crystal, symmetry, functional, d_min(O–first shell) [angstrom], distance from oxygen to the furthest atom in its first coordination sphere [angstrom]
monoclinic rubidium tantalate, -, GGA-PBEsol, 1.824, 2.064
Ta2O4S, C2/m, GGA-PBEsol, 1.871, 1.935
YScTaNbO8, P2, r²SCAN, 1.870, 2.478
BaLa2ZrO6, P2_1/c, GGA-PBEsol, 2.080, 2.545